DFT results

Mn5Pt2S12 (space group I41/amd) by DFT-r2SCAN (remark: the magnetic order is undecided) → largest atomic moment 3.93 μB, magnetisation 0.14 T, size of the spin polarisation at Fermi level 16 %
Ti2CrSn4 (space group Cccm) by DFT-r2SCAN → largest atomic moment 3.33 μB, magnetisation 0.00 T, size of the spin polarisation at Fermi level 0.00 %, lead of parallel spins over the best other order -15 meV per magnetic atom
Pa2AsS (space group P4/mmm) by DFT-r2SCAN (remark: the magnetic order is undecided) → largest atomic moment 0.47 μB, magnetisation 0.10 T, size of the spin polarisation at Fermi level 46 %, lead of parallel spins over the best other order 2.6 meV per magnetic atom
V2P4S13 (space group P-1) by r2SCAN+rVV10 → largest atomic moment 1.71 μB, magnetisation 0.00 T, lead of parallel spins over the best other order -1 meV per magnetic atom
MnHf2S4 (manganese hafnium sulfide) (space group Fd-3m) by DFT-r2SCAN → largest atomic moment 3.97 μB, magnetisation 0.34 T, size of the spin polarisation at Fermi level 4 %, lead of parallel spins over the best other order 8 meV per magnetic atom
CuFeO(AsO4) (space group C2/c) by DFT-r2SCAN → largest atomic moment 3.89 μB, magnetisation 0.00 T, lead of parallel spins over the best other order -73 meV per magnetic atom
YNiTiS5 (yttrium nickel titanium sulfide) (space group Pbam) by r2SCAN+rVV10 → largest atomic moment 0.59 μB, magnetisation 0.00 T, size of the spin polarisation at Fermi level 0.00 %, lead of parallel spins over the best other order -56 meV per magnetic atom
Mn2Ni2GeSb (space group I-42d) by DFT-r2SCAN → largest atomic moment 3.69 μB, magnetisation 0.92 T, size of the spin polarisation at Fermi level 34 %, lead of parallel spins over the best other order 163 meV per magnetic atom
GaNbTe3 (gallium niobium telluride) (space group Cmc2_1) by r2SCAN+rVV10 (remark: the magnetic order is undecided) → largest atomic moment 0.54 μB, magnetisation 0.04 T, lead of parallel spins over the best other order 0.0 meV per magnetic atom
Sr3Y2Sb4 (strontium yttrium antimonide) (space group P-3m1) by DFT-r2SCAN → largest atomic moment 0.03 μB, magnetisation 0.02 T, size of the spin polarisation at Fermi level 34 %
Tl2NiGeO5 (space group P21/m) by r2SCAN+U → largest atomic moment 1.68 μB, magnetisation 0.00 T, lead of parallel spins over the best other order -6.6 meV per magnetic atom
NiPtGeO5 (space group P21/c) by r2SCAN+U → largest atomic moment 1.65 μB, magnetisation 0.00 T, lead of parallel spins over the best other order -2 meV per magnetic atom
FePd2ZnP (space group P4/nmm) by DFT-r2SCAN → largest atomic moment 2.38 μB, magnetisation 0.00 T, size of the spin polarisation at Fermi level 0.00 %, lead of parallel spins over the best other order -190 meV per magnetic atom
MnCoAl2 (space group I4/mmm) by DFT-r2SCAN → largest atomic moment 3.12 μB, magnetisation 0.00 T, size of the spin polarisation at Fermi level 0.00 %, lead of parallel spins over the best other order -46 meV per magnetic atom
Ti-Mn-Ga compound Ti2Mn3Ga (space group P6_3/mmc) by DFT-r2SCAN (remark: the magnetic order is undecided) → largest atomic moment 2.94 μB, magnetisation 0.00 T, size of the spin polarisation at Fermi level 0.00 %, lead of parallel spins over the best other order -194 meV per magnetic atom
Gd3In5O12 (gadolinium indium oxide) (space group Ia-3d) by DFT-r2SCAN (remark: the magnetic order is undecided) → largest atomic moment 6.91 μB, magnetisation 0.87 T, lead of parallel spins over the best other order 0.0 meV per magnetic atom